Computed values

According to r2SCAN ΔSCF on r2SCAN+rVV10 geometries, a surface Ru atom (bonded to 9 Ru, and to Cl of the adsorbate; level with the adsorbate-free surface's top heavy atom; one of 6 alike) beside reacted SOCl2 (split into OS (on Ru) and 2 × Cl (on Ru)) on bare Ru(0001) (coverage 0.99 per nm²) (remark: other products may be lower) has a Ru 3d5/2 core-level binding energy relative to E_F (calibrated against one experimental peak) of 279.72 eV, a ruthenium 3d5/2 core-electron binding energy shift (ΔCEBE) from the same level in the substrate of -0.27 eV, a Ru 3d5/2 CLS in the initial-state approximation, relative to the substrate peak of -0.21 eV and a Ru 3d5/2 core-level shift from the substrate line (final-state part only) of -0.06 eV.